{"compound": "MnFe3O2(PO4)2", "space_group": "C2", "system": "transition: Néel", "method": "HSE06 fit to orders", "Curie-Weiss temperature from HSE06 energy mapping [K]": 36}
{"compound": "orthorhombic CuFeO₂ (copper(I) ferrite)", "space_group": "Pca2₁, #29", "system": "transition: Néel", "method": "HSE06 fit to orders", "Curie-Weiss temperature from HSE06 energy mapping [K]": -965}
{"compound": "orthorhombic MgV₂O₅", "space_group": "Cmcm, #63", "system": "transition: Néel", "method": "HSE06 fit to orders", "Curie-Weiss temperature from HSE06 energy mapping [K]": -27}
{"compound": "hexagonal CuFeSc₂O₅", "space_group": "P6̄m2, #187", "system": "transition: Néel", "method": "HSE06 fit to orders", "Curie-Weiss temperature from HSE06 energy mapping [K]": -1294}
{"compound": "tetragonal FeVF₅", "space_group": "P4₂/mnm, #136", "system": "transition: Néel", "method": "HSE06 fit to orders", "Curie-Weiss temperature from HSE06 energy mapping [K]": -48}
{"compound": "hexagonal FeRhO₃", "space_group": "P6₃/mmc, #194", "system": "transition: Néel", "method": "HSE06 fit to orders", "Curie-Weiss temperature from HSE06 energy mapping [K]": -1517}
{"compound": "rhombohedral CrGeTe₃ (chromium germanium tritelluride)", "space_group": "R3̄, #148", "system": "transition: Curie", "method": "HSE06 fit to orders", "Curie-Weiss temperature from HSE06 energy mapping [K]": 223}
{"compound": "ZnCoFe2V2O10", "space_group": "Pmn21", "system": "transition: Néel", "method": "HSE06 fit to orders", "Curie-Weiss temperature from HSE06 energy mapping [K]": -234}
{"compound": "trigonal FeGaN₂", "space_group": "P3m1, #156", "system": "transition: Néel", "method": "HSE06 fit to orders", "Curie-Weiss temperature from HSE06 energy mapping [K]": -2681}